DFT results

formula	space group	functional	result
tetragonal Th4Pd15Zn	P4/mmm, #123	r2SCAN	magnetic moment per atom 0.00 μB per atom
SrSn3Sb4	Pnma	r2SCAN+rVV10	density ρ 6.02 g/cm^3; energy above the convex hull of competing phases -21 meV per atom; cohesive energy (E_coh) 3.28 eV/atom; total density of states (TDOS) at E_F 0.02 per eV per atom
monoclinic Mg3Ti9O20	Cm, #8	r2SCAN	cell volume per atom 11.4 Å³ per atom
rhombohedral KBiTe2	R-3m, #166	r2SCAN+rVV10	formation energy per atom -0.73 eV/atom